Simulation summary

r2SCAN+D3(BJ) gives YMgNS [R3̄m] a m_h* (harmonic average over directions) of 1.152 m_e. SevenNet-l3i5 (machine-learned potential) predicts that PtAg₃ [Pm3̄m] (at 4 GPa) (remark: without LO-TO splitting) has a highest Γ-point phonon frequency of 176 cm⁻¹. r2SCAN+rVV10 predicts that ZnBi₂F₈ [C2/m] has an atomic volume of 14.2 Å³/atom. MS1 predicts that MgBeZn2O4 [P3m1] has a theoretical direct gap E_g,dir of 2.124 eV.